DFT results

Ga_Ni defect 0.3 Å beneath the Ni/Si-terminated (111) surface of NiSi, lattice constants ordered b < a < c, gallium displaced from the site upon relaxation / rev-vdW-DF2 / height of the gallium atom over the uppermost atoms of the pristine surface: 0.54 angstrom / deviation of the gallium atom from the regular lattice position: 0.88 angstrom / Ga–Si nearest-neighbour distance: 2.45 angstrom / Ga–Ni nearest-neighbour distance: 2.75 angstrom / q_Bader(Ga): 0.18 e / maximum displacement of the host atoms: 0.39 angstrom
low quartz (silicon dioxide), point defect Siᵢ, minimum-energy configuration at every charge state / DFT-r2SCAN (remark: a doubtful state; depends on the cell's size; not checked against measurements) / d(ET − EV)/dp, +2/+1 level: 119 meV/GPa / rate of change with pressure of EC − ET for the (+2/+1) level: -26 meV/GPa
Li₂AgSn (F4̄3m), r2SCAN-optimized geometry / DFT-PBEsol / G/A (ballistic) across (001): 0.616 ×10¹⁵ S/m² / G/A (ballistic) across (110): 0.612 ×10¹⁵ S/m² / G/A (ballistic) across (111): 0.625 ×10¹⁵ S/m²
Rh(111) with an adatom, reaction RhCl2(CO)* → RhCl2(CO)(g) at the added Rh atom (originally bonded to 3 Rh), 1.55 nm² supercell / r2SCAN+rVV10 (remark: not checked against measurements; a state may be metastable; its electronic state is in doubt; r2SCAN+rVV10's magnetism here may be an artefact) / etch product desorption energy: 4.53 eV
fluorine-terminated m-HfO₂(1̄11) with a F surface density of 18.3 nm⁻², reaction Hf* + 4 F* + 3 C2H6(g) → Hf vacancy + HfF(C2H5)3(g) + 3 HF(g) at a top Hf atom (originally bonded to already come out onto the surface, 6.3 Å from its site, and has 6 F), with surface reconstruction, 1.31 nm² surface cell / ωB97M-V//r2SCAN+rVV10 (remark: r2SCAN+rVV10 missed its lab check on which materials etch; the surface has many rebuilt forms, and lower ones may exist; the surface is metastable, as it has a lower form) / ΔE_overall per atom removed: 10.26 eV
trimethyl(pyrrolidino)silane adsorbed on Si(100)-(2×1), with one OH and one H on each dimer, and every OH on the same side of the row, adsorbed without dissociation, 0.85/nm² / r2SCAN+rVV10 / surface deformation energy: 0.26 eV / adsorbate preparation energy: 0.05 eV / interaction energy of the deformed adsorbate and surface: -1.19 eV / change in nonlocal dispersion energy on adsorption: -0.43 eV
Si3N4 (P63/m), β-Si3N4-type structure, in compression along [2-1-10], other stresses relaxed / DFT-r2SCAN / [0001] lateral strain at a longitudinal compressive strain of 0.8%: 0.1 % / [0001] lateral strain at a longitudinal compressive strain of 2%: 0.2 % / [0001] lateral strain at a longitudinal compressive strain of 4%: 0.5 % / [0001] lateral strain at a longitudinal compressive strain of 6%: 0.8 % / [0001] lateral strain at a longitudinal compressive strain of 8%: 1.2 % / [0001] lateral strain at a longitudinal compressive strain of 10%: 1.7 %
CH₃CCHC(CH₃)O(ads) → CH₃CCHCCH₃(ads) + O(ads) on Al-terminated θ-phase CuAl₂(001) / rev-vdW-DF2 / d(C–O) at the transition state for the bond being cleaved: 2.04 angstrom / ν_imag of the transition state (magnitude, slab frozen): 206 cm-1 / net Bader charge on the adsorbate in the activated complex: -2.59 e / zero-point energy correction to the forward activation energy: -0.06 eV